{"formula": "In₄BP₅", "sg": "R3m", "xc": "HSE", "remark": "doubtful", "theoretical band gap [eV]": 0.37}
{"formula": "K₂NaSb", "sg": "F4̄3m", "xc": "HSE", "theoretical band gap [eV]": 1.34}
{"formula": "LiAlGe", "sg": "F4̄3m", "case": "on the lattice of LiAlSi", "xc": "r²SCAN", "theoretical band gap [eV]": 0.25}
{"formula": "copper zinc tin sulfide (Cu₂ZnSnS₄)", "sg": "I4̄", "xc": "PBEsol+D3(BJ)", "theoretical band gap [eV]": 0.29}
{"formula": "ScAlN₂", "sg": "C2/m", "case": "+1% uniaxial strain along [100]", "xc": "HSE", "theoretical band gap [eV]": 1.87}
{"formula": "InAl3Bi4", "sg": "Cm", "xc": "AM05", "theoretical band gap [eV]": 0.00}
{"formula": "RuNi", "sg": "P3̄m1", "xc": "GGA-PBEsol", "theoretical band gap [eV]": 0.00}
{"formula": "ZrSiC₂", "sg": "R3m", "xc": "PBEsol0", "theoretical band gap [eV]": 2.03}